1. amorphous oxide of In and Zn in the atomic ratio 5:1, O atom (bonded to 3 In; to 3 In and 1 Zn without the defect; 1.59 Å from the defect) at interstitial H (charge +1; as a hydroxyl; nearest metals In at 2.6 Å, In at 2.6 Å, In at 2.6 Å, In at 2.8 Å and Zn at 2.8 Å): LAK on r²SCAN geometries (remark: such values missed their lab check; a learned potential made the glass; includes a lasting rearrangement of the glass) quadrupole coupling C_Q of ¹⁷O -2.42 MHz
2. Al2SbAs (P-4m2), Br on Sb's site, an ordered alloy: r²SCAN+rVV10 Bader charge of the Br atom (defect charge +2) -0.88 e, Bader charge of the Br atom (defect charge 0) -0.92 e
3. amorphous In2O3, O atom (bonded to 4 In; 3.40 Å from the defect) at an O vacancy (charge +2; the missing O was bonded to 4 In; nearest metals In at 2.4 Å, In at 2.4 Å, In at 2.4 Å, In at 2.5 Å and In at 3.1 Å): r2SCAN meta-GGA (remark: not checked against measurements; a learned potential made the glass; without the cell's charged background, about 0.2 eV higher per unit of positive charge; with the core hole its sign may differ) initial-state O 1s binding-energy shift (relative to its element's mean in the defect-free film) 0.41 eV, initial-state O 1s binding-energy shift (relative to the same atom without the defect) 0.08 eV
4. bare h-La₂O₃(0001), N atom (bonded to 2 O and La of the surface) of reacted NF3 (split into NO (with O from the slab, on La and O) and 3 × F (on La)), adsorption density 0.83 nm⁻²: r²SCAN+rVV10 (remark: other products may be lower) shortest bond length N-O (to the surface) 1.18 Å, longest bond length N-O (to the surface) 1.36 Å, bond length N-La (to the surface) 2.72 Å, height above the adsorbate-free surface's top heavy atom 1.7 Å
5. amorphous oxide of Ga and Zn in the atomic ratio 2:1, O atom (bonded to 1 Ga and 2 Zn; 3.44 Å from the defect) at an O vacancy (charge 0; the missing O was bonded to 2 Ga and 1 Zn; nearest metals Ga at 1.6 Å, Zn at 1.8 Å, Ga at 2.3 Å, Ga at 2.5 Å and Zn at 3.4 Å): r2SCAN meta-GGA (remark: not checked against measurements; a learned potential made the glass; with the core hole its sign may differ) initial-state O 1s binding-energy shift (relative to its element's mean in the defect-free film) -0.65 eV, initial-state O 1s binding-energy shift (relative to the same atom without the defect) -0.02 eV
6. TiN(111) with a full NH adlayer extending the nitrogen sublattice, adsorbed atomic O, adsorption density 1.08 nm⁻²: r²SCAN on r²SCAN+rVV10 geometries (remark: an idealized termination; a bond of the surface opens) work function with the adsorbate 3.90 eV
7. V_O + N near the interface of a-Al₂O₃ on a-InGa₃Zn₂O₈, 1.2 Å from interface 1 on the amorphous Al₂O₃ side: HISS (remark: one site in one model; shallow levels aren't counted; the passivant doesn't stay bonded at the defect; includes a wider rearrangement of the stack; a more oxidized form may be more stable; a charge that is stable in HSE06 wasn't tried in r2SCAN) stable charge with the Fermi level at the VBM of amorphous InGa3Zn2O8 5 e
8. an In dangling bond (backed by two P and one O) near the interface of Al2O3 on In-terminated InP(001), 0.4 Å into the InP from interface 2, the lower cation-terminated (001) face of InP against Al2O3, total charge 0, reaction: In-H + H2O → In-OH + H2: HSE06 hybrid DFT (remark: one path at one site in one model; an end point may not be fully relaxed; not checked against measurements) forward barrier 0.87 eV, reverse barrier 1.18 eV, reaction energy (final less initial state) -0.31 eV
9. the reaction Zr(CH3O)(MeCp)2(CH3)* → Zr(MeCp)2(CH3)* + CH3O* on Si-terminated ZrSi2(021) (axes c < a < b): harmonic transition-state theory on rev-vdW-DF2 (remark: this method missed its lab check on barriers; an earlier saddle may be higher; only an estimate, as no saddle converged) log10 of the forward rate constant in s⁻¹ (200 °C) 2.9, log10 of the forward rate constant in s⁻¹ (300 °C) 4.4, log10 of the forward rate constant in s⁻¹ (400 °C) 5.5, log10 of the backward rate constant in s⁻¹ (300 °C, per site at unit coverages) -0.1, log10 of the reaction probability per collision from the gas (300 °C) -3.2
10. In-Ga-Zn oxide (amorphous, 3:1:1 metal atomic ratio), O atom (neighbours In at 2.14 Å (which has 6 O), In at 2.20 Å (6 O), In at 2.20 Å (5 O), In at 2.24 Å (6 O)), quenched structure 6, no defects, broadening of 1 eV, energy axis shifted so the ZnO peak matches experiment: r²SCAN with half a core hole (remark: such values missed their lab check; a learned potential made the glass) onset of the O K-edge absorption (where the cross-section reaches 0.25 Mb) 531.71 eV, centroid of the O K-edge absorption (over 528 to 548 eV) 538.07 eV, peak energy of the O K-edge absorption (1st of 2 peaks) 533.9 eV, peak energy of the O K-edge absorption (2nd of 2 peaks) 538.6 eV
11. Al vacancy in the near-interface region of Si₃N₄ on polar-face Al₀.₂₅Ga₀.₇₅N, 1.4 Å into the Al0.25Ga0.75N from interface 2, the N face, (000-1), of Al0.25Ga0.75N against Si3N4, at a site bonded to 4 N, Fermi level at the VBM of Al0.25Ga0.75N, against fcc Al: r2SCAN meta-GGA (remark: one site in one model; includes a wider rearrangement of the stack; not checked against measurements) formation energy (charge +3) 5.82 eV, formation energy (charge +2) 6.61 eV, formation energy (charge +1) 7.19 eV, formation energy (charge -1) 9.82 eV
12. overall deposition reaction Ti(CH₃)Cl₃(g) + 4 SiH₂Cl₂(g) → TiSi₂(s) + 2 SiCl₂(g) + CH₄(g) + 7 HCl(g): ωB97M(2) with measured sublimation enthalpies and rev-vdW-DF2's formation energy of the solid (remark: the same calculation in ωB97M-V missed its lab check) reaction enthalpy at 298 K 6.52 eV